Computed values

1. Na2TiN2 (C2/c): DFT-r2SCAN density 2.76 g/cm³, cohesive energy 4.19 eV/atom